According to r2SCAN meta-GGA, Mn3Co3Pt2 (space group P4mm) (-1% biaxial strain in the (001) plane) (remark: not the ground state) has a volume of 13.4 Å³ per atom.

According to GGA-PBE, Ni2CoSi6 (space group I4/mmm) (+1% uniaxial strain along [100]) has a volume of 13.2 Å³ per atom.